First-principles data

- L11 NiCu [R-3m, rhombohedral]: GGA-PBEsol density 9.418 g/cm³, mean distance to the nearest neighbour 2.474 Å, lattice constant a 2.474 Å, lattice constant c 12.20 Å, mean distance from the Ni site to its 12 nearest neighbours 2.479 Å
- CdNaO2 [P4/mmm]: GGA-PBEsol density 5.739 g/cm³, mean distance to the nearest neighbour 2.243 Å, lattice constant a 3.286 Å, lattice constant c 4.485 Å, mean distance from the Cd site to its 6 nearest neighbours 2.297 Å
- YIn2AlN4 [I-4m2, tetragonal]: GGA-PBE density 6.644 g/cm³, mean distance to the nearest neighbour 2.178 Å, lattice constant a 4.683 Å, lattice constant c 9.153 Å, mean distance from the In site to its 6 nearest neighbours 2.366 Å
- CsBiO2 [C2/c, monoclinic]: GGA-PBE density 5.911 g/cm³, mean distance to the nearest neighbour 2.329 Å, lattice constant a 8.469 Å, lattice constant b 9.774 Å, lattice constant c 6.088 Å, β of the conventional cell 123.5 °
- FeNiSbI [P3m1]: GGA-PBEsol density 8.494 g/cm³, mean distance to the nearest neighbour 2.566 Å, lattice constant a 3.929 Å, lattice constant c 5.311 Å, mean distance from the I site to its 6 nearest neighbours 2.662 Å
- ZrTaC2 [R3m, rhombohedral]: GGA-PBE density 8.079 g/cm³, mean distance to the nearest neighbour 2.095 Å, lattice constant a 3.500 Å, lattice constant c 17.22 Å, mean distance from the Zr site to its 4 nearest neighbours 2.197 Å
- CdZn6O7 [R3m, rhombohedral]: GGA-PBEsol density 5.935 g/cm³, mean distance to the nearest neighbour 1.975 Å, lattice constant a 3.250 Å, lattice constant c 56.58 Å, mean distance from the Cd site to its 4 nearest neighbours 2.157 Å
- DyRuSi [Pnma, orthorhombic]: GGA-PBE density 8.995 g/cm³, mean distance to the nearest neighbour 2.611 Å, lattice constant a 7.063 Å, lattice constant b 4.351 Å, lattice constant c 7.007 Å, mean distance from the Ru site to its 4 nearest neighbours 2.503 Å
- PdSi4 [Ccce]: GGA-PBEsol density 4.838 g/cm³, mean distance to the nearest neighbour 2.439 Å, lattice constant a 5.594 Å, lattice constant b 9.623 Å, lattice constant c 5.580 Å, mean distance from the Pd site to its 8 nearest neighbours 2.482 Å
- VNbSe4 [Cmmm, orthorhombic]: GGA-PBEsol density 6.013 g/cm³, mean distance to the nearest neighbour 2.456 Å, lattice constant a 8.668 Å, lattice constant b 8.734 Å, lattice constant c 3.354 Å, mean distance from the Se site to its 3 nearest neighbours 2.492 Å
- GeSc2Se4 [I-4m2, tetragonal]: GGA-PBE density 4.783 g/cm³, mean distance to the nearest neighbour 2.688 Å, lattice constant a 5.508 Å, lattice constant c 10.95 Å, mean distance from the Sc site to its 6 nearest neighbours 2.729 Å
- PbIn [I-4m2, tetragonal]: GGA-PBE density 8.670 g/cm³, mean distance to the nearest neighbour 3.184 Å, lattice constant a 6.157 Å, lattice constant c 3.254 Å, mean distance from the In site to its 6 nearest neighbours 3.207 Å
- HfSc3N4 [Pm-3m, cubic], uniaxial [001] strain of -1.5%: GGA-PBE density 6.735 g/cm³, mean distance to the nearest neighbour 2.222 Å, shortest distance from Hf to its first shell of neighbours 2.222 Å, longest distance from Hf to its first shell of neighbours 2.263 Å, mean transverse strain 0.314 %
- LuScN2 [C2/m, monoclinic]: GGA-PBE density 8.235 g/cm³, mean distance to the nearest neighbour 2.287 Å, lattice constant a 10.88 Å, lattice constant b 3.282 Å, lattice constant c 5.687 Å, β of the conventional cell 100.0 °
- copper antimony diselenide (CuSbSe2) [Immm, orthorhombic]: PBE+D3(BJ) density 5.316 g/cm³, mean distance to the nearest neighbour 2.398 Å, lattice constant a 3.748 Å, lattice constant b 7.369 Å, lattice constant c 15.53 Å, shortest distance from Cu to another atom 2.258 Å
- LiAg2PS4 [I-42m]: GGA-PBEsol density 3.847 g/cm³, mean distance to the nearest neighbour 2.227 Å, lattice constant a 5.596 Å, lattice constant c 10.53 Å, mean distance from the Li site to its 8 nearest neighbours 3.183 Å
- Ni4SiHf3 [Pm, monoclinic]: GGA-PBEsol density 11.35 g/cm³, mean distance to the nearest neighbour 2.477 Å, lattice constant a 4.893 Å, lattice constant b 3.963 Å, lattice constant c 6.042 Å, β of the conventional cell 94.34 °
- NbCrCSi [Pmm2]: GGA-PBEsol density 6.378 g/cm³, mean distance to the nearest neighbour 2.198 Å, lattice constant a 2.710 Å, lattice constant b 2.744 Å, lattice constant c 6.477 Å, mean distance from the Cr site to its 4 nearest neighbours 2.040 Å
- CoPt3Si4 [Pm]: GGA-PBE density 10.91 g/cm³, mean distance to the nearest neighbour 2.372 Å, lattice constant a 5.447 Å, lattice constant b 3.546 Å, lattice constant c 5.961 Å, β of the conventional cell 90.42 °
- NbCr3C4 [Pmmm, orthorhombic]: GGA-PBE density 6.547 g/cm³, mean distance to the nearest neighbour 2.075 Å, lattice constant a 3.002 Å, lattice constant b 4.238 Å, lattice constant c 5.919 Å, mean distance from the Nb site to its 6 nearest neighbours 2.159 Å
- W2O3Se3 [Cmm2, orthorhombic], at 4 gigapascals: r²SCAN density 6.294 g/cm³, mean distance to the nearest neighbour 2.032 Å, mean distance from the Se site to its first shell of neighbours 2.443 Å
- ordered ZnCl1.5Br0.5 [P3m1, trigonal]: PBE+D3(BJ) density 3.939 g/cm³, mean distance to the nearest neighbour 2.501 Å, lattice constant a 3.608 Å, lattice constant c 11.86 Å, mean distance from the Zn site to its 6 nearest neighbours 2.509 Å
- Cd2MgS2Se [P3m1, trigonal]: GGA-PBE density 4.125 g/cm³, mean distance to the nearest neighbour 2.557 Å, lattice constant a 4.202 Å, lattice constant c 10.33 Å, mean distance from the Mg site to its 4 nearest neighbours 2.541 Å
- MgZnTe2 [P3m1]: GGA-PBE density 4.472 g/cm³, mean distance to the nearest neighbour 2.716 Å, lattice constant a 4.474 Å, lattice constant c 7.388 Å, mean distance from the Te site to its 4 nearest neighbours 2.751 Å
- phenacite-type germanium nitride, starting from the P63 structure: GGA-PBEsol density 5.246 g/cm³, mean distance to the nearest neighbour 1.837 Å, lattice constant a 8.057 Å, lattice constant c 3.085 Å, shortest distance from Ge to another atom 1.835 Å; vs experimental value: a = 8.028, c = 3.077 Å (β); Ge3N4 (hexagonal): density 5.25 g/cm³ (powder, 298 K)
- ordered CuSe0.5Te0.5 [P-6m2, hexagonal]: GGA-PBE density 7.258 g/cm³, mean distance to the nearest neighbour 2.641 Å, lattice constant a 4.052 Å, lattice constant c 5.370 Å, mean distance from the Cu site to its 7 nearest neighbours 2.681 Å
- NaBiSn2O6 [P4mm, tetragonal]: GGA-PBE density 6.288 g/cm³, mean distance to the nearest neighbour 2.087 Å, lattice constant a 5.448 Å, lattice constant c 5.030 Å, mean distance from the Sn site to its first shell of neighbours 1.950 Å
- zirconium carbide (ZrC) [P63/mmc, hexagonal], initial space group P63/mmc: GGA-PBE density 6.573 g/cm³, mean distance to the nearest neighbour 2.355 Å, lattice constant a 3.378 Å, lattice constant c 5.278 Å, shortest distance from Zr to another atom 2.355 Å; vs experimental value: ZrC (NaCl type, Fm-3m): density 6.63 g/cm³ (theoretical density)
- Al3GaO6 [R32]: GGA-PBEsol density 4.623 g/cm³, mean distance to the nearest neighbour 1.880 Å, lattice constant a 4.834 Å, lattice constant c 26.27 Å
- rock-salt rubidium chloride: GGA-PBEsol density 2.866 g/cm³, mean distance to the nearest neighbour 3.272 Å, lattice constant a 6.544 Å, mean distance from the Rb site to its 6 nearest neighbours 3.272 Å; vs experimental value: density 2.8097 g/cm³ (single crystal, 259 K), a = 6.59 Å (293 K, X-ray back-reflection)
- Ni2Cu3Al3 [C2/m, monoclinic]: r²SCAN density 6.607 g/cm³, mean distance to the nearest neighbour 2.408 Å, lattice constant a 8.546 Å, lattice constant b 3.940 Å, lattice constant c 6.233 Å, β of the conventional cell 111.3 °
- ordered Ta0.5Nb0.5C [C2, monoclinic]: GGA-PBEsol density 11.26 g/cm³, mean distance to the nearest neighbour 2.217 Å, lattice constant a 10.89 Å, lattice constant b 6.287 Å, lattice constant c 5.444 Å, β of the conventional cell 109.5 °